We ran r2SCAN+rVV10 on Na3NpI7 (Cm) and found that its volume is 43.7 Å³/atom.

When a configurationally random alloy of Cr1.5Nb1.5B4 (Immm) is calculated with r²SCAN, the volume is 9.5 Å³/atom.